Calculated properties

r2SCANh gives monoclinic CsBiO2 [C2/c, monoclinic] a formation energy of -1.43 eV per atom. r²SCAN gives hexagonal Y4Co3Al5 [P-6m2, hexagonal] a formation energy of -0.36 eV per atom.